Calculated properties

formula, space group, case, method, remark, result
Si₃Ge in the P-4m2 structure with 0.521% substitution of Si by As (1.9×10²⁰ cm⁻³), -, "ordered alloy, neutral dopant supercell, mm2 site bonded to 2 Si and 2 Ge, cell not relaxed after doping (undoped r2SCAN lattice), no spin-orbit", TASK on r²SCAN geometries, "the same calculation in HSE06 missed its lab check; another form is close in energy, and other methods may prefer it", "optical effective mass for E ∥ c (pure host, rigid bands, equal electron count) 0.290 m_0; optical effective mass perpendicular to the c axis (undoped host, rigid bands, same electron concentration) 0.611 m_0"
ZnTe, F-43m, "Bi on Zn's site, in its lowest form at each charge", HSE06, not checked against measurements, "(0/1-) acceptor level above the valence band 1.78 eV; shift per unit pressure of the (0/-1) defect level measured from the valence band edge, E_T − E_V 14 meV/GPa; pressure coefficient of E_C − ε(0/-1) 95 meV/GPa"
hexagonal La₂O₃, -, "Sb at the La position, spin magnetic moments of 1 and 0 μB in charge states -1 and -2, respectively, metastable in charge state -1", DD-r²SCAN, one charge is never the lowest (negative U); such values missed their lab check, "vertical luminescence energy for conduction-band electron capture, initial defect charge -1 1.15 eV; vertical optical transition energy for electron ionization at q = -2 3.31 eV"
beta-N₄Si₃, -, "pair made of a N vacancy defect and O at the N position, N sites with 3 Si ligands, mean bond length 1.73 Å, and 3 Si ligands, mean bond length 1.74 Å, net spin moment 1 μB when the charge is +1 and 0 μB when it is 0", DD-r²SCAN, one charge is never the lowest (negative U); such values missed their lab check, "vertical luminescence energy for conduction-band electron capture, initial defect charge +1 3.49 eV; vertical optical transition energy for electron ionization at q = 0 5.71 eV; vertical emission energy for recombination of a valence band hole with the defect in charge state 0 1.24 eV; optical ionization energy (vertical) for hole detrapping from charge +1 3.47 eV"
Ir(CH₂CHCH₂)(CO)₃(a) → Ir(CH₂CCH₂)(CO)₃(a) + H(a) on the Ir(211) surface with a preadsorbed hydrogen density of 5.5 atoms/nm², -, surface cell area 1.82 nm², harmonic transition-state theory on r²SCAN+rVV10//rev-vdW-DF2, "the same calculation in rev-vdW-DF2 missed its lab check on clean surfaces' barriers; may be too fast, as any rise to the separated fragments isn't counted", "log10 of the reactive uptake coefficient at 300 °C, excluding site blocking by the layer 0.0"
ferroelectric orthorhombic HfO₂, -, "pair made of Y at the Hf position and C at the O position, most stable geometry for each charge state", DD-r²SCAN, not checked against measurements, defect relaxation volume for q = 0 9.6 Å³
"hydroxylated anatase TiO2(001), with 4.7 terminal OH per nm²", -, "O atom (in C3H9O3Ti; bonded to C and Ti; one of 2 alike) of the adsorbed product of the step O-H* + Ti(OMe)4 → O-Ti(OMe)3* + MeOH, coverage 0.78 per nm²", HSE06 ΔSCF on r²SCAN+rVV10 geometries, not checked against measurements; the real surface's full reconstruction is left out; the product may have lower forms, core-level O 1s binding-energy shift (relative to O bonded to C and Ti in gaseous Ti(OMe)4) 0.14 eV
AlSc, Pm3̄m, "free-standing 0.68 nm thick (111) film, conduction along [101̄] at 300 K, 7 layers of atoms, each face ending in aluminum", r²SCAN, not checked against measurements, ballistic conductance per unit width at E − E_F = -0.2 eV 3.93 G₀/nm; ballistic conductance per unit width at E − E_F = -0.1 eV 2.34 G₀/nm; ballistic conductance per unit width at E − E_F = +0.1 eV 3.36 G₀/nm; ballistic conductance per unit width at E − E_F = +0.2 eV 2.59 G₀/nm
Ti(CH₃)Cl₃* + H* → Ti(CH₃)Cl₂* + HCl* step on Si-terminated TiSi₂(111) in the C54 structure at 17.6 nm⁻² H precoverage, -, surface cell area 1.36 nm², RPBE//rev-vdW-DF2, "the surface itself rearranges; the layer rearranges into a higher form than its reference, and a lower one may exist; it may split as it lands; the layer has a lower arrangement that the search missed; the barrier may be far too high, as the path may not begin at the reactant's lowest pose; the search may have missed a lower arrangement of the layer; may include a further rebuilding of the surface", transition-state energy relative to the separately adsorbed reactants 2.60 eV
unsupported (101) nanosheet comprising 6 cationic layers of t-Hf₀.₅Zr₀.₅O₂ (P42/nmc), -, "indexed on a 3.6 × 3.6 × 5.2 Å cell, Hf and Zr in alternate planes, bare, doped with 1 Ce for Hf per 45 Å² cell, dopants in the middle layers", r²SCAN+rVV10, not checked against measurements, "average bond-vector change from doping in the 1-from-surface cation layer, both-face mean 0.07 Å; average bond-vector change from doping in the 2-from-surface cation layer, both-face mean 0.07 Å; average bond-vector change from doping in the 3-from-surface cation layer, both-face mean 0.10 Å"
"tetragonal P42/nmc HfO₂ with Sr and Ta substituting 6.25% and 12.5% of the cations, respectively", -, "cell and ions relaxed to zero stress, single Hf₂₆Ta₄Sr₂O₆₄ SQS cell", r²SCAN+rVV10, "the tetragonal cell is distorted, and is tetragonal only on average", O effective coordination number 3.3; average bond length l_av of O 2.127 Å
alpha-Al₂O₃, -, "C at the Al position, spin state with total moment 1 μB for defect charge -2 and 2 μB for defect charge -3", HISS, "one charge is never the lowest (negative U); the spin is unsure; such barriers missed their lab check, and real ones can be far lower", "classical thermal barrier for electron capture from the 1D configuration-coordinate model, starting charge state -2 0.21 eV; Marcus barrier height for electron trapping at the defect with charge -2 0.14 eV"
the reaction CH3OH* → CH2OH* + H* on Mo(321) precovered with 2.4 (Cp) per nm², -, 1.67 nm² cell, rev-vdW-DF2, this method missed its lab check on clean surfaces' barriers; the layer has a lower arrangement that the search missed; any barrier to entering the layer is left out, transition-state energy relative to the gas-phase reactant 0.13 eV
the first intermediate in the aqueous cleavage of the Si-N bond of Si(OH)3-NHSi(NH2)3 (a cluster model of silicon nitride) by water (helped by H3PO4), -, "3 further explicit waters, etchant at 1 mol/L, associative path; at this point: adduct", B3LYP-D4/C-PCM, -, Si–N(leaving group) distance 1.740 Å
tetragonal OSn, -, "O vacancy defect, spin state with total moment 1 μB for defect charge +1 and 0 μB for defect charge 0", HSE06, one charge is never the lowest (negative U), mass-weighted structural difference ΔQ = (Σ m_i ΔR_i²)^½ between charge states +1 and 0 3.37 amu^½ Å; peak atomic displacement for the +1/0 charge-state pair 0.15 Å
gaseous Cr(C2H4)(CO)5, -, name: pentacarbonyl(ethylene)chromium, ωB97M-V//ωB97X-D3(BJ), not checked against measurements; far from the other functionals; the double hybrid and the other functionals disagree, adiabatic ionisation energy 7.19 eV